Calculated properties

unsupported 6-cation-layer (001) slab cleaved from ferroelectric o-ZrO2 (Pca21), c as the polar axis, per 1×2 cell of area 53 Å²: 1 Sr replacing Zr in the innermost layers, 1 O missing, negative surface decorated with 2 H⁺ and positive surface with as many OH⁻
functional: PBEsol on r2SCAN+rVV10 geometries
remark: not checked against measurements
ΔE_sol (host + rock-salt SrO → doped host + monoclinic ZrO2): -0.056 eV per Sr

a free-standing (100) film of 6 cation layers cut from polar orthorhombic (Pca21) Hf0.5Zr0.5O2, polar axis c, Hf and Zr in alternate planes, 1×2 cell, bare, doped with 1 Sr for Hf and 1 O vacancy per 51 Å² cell, dopants in the outermost cation layer at the face with the lower vacuum level before doping
functional: r2SCAN on r2SCAN+rVV10 geometries
remark: not checked against measurements
ΔE_sol (host + rock-salt SrO → doped host + monoclinic HfO2): -0.659 eV per Sr
Δ(ΔE_vac) on doping (higher minus lower vacuum-level face of the undoped film): 1.18 eV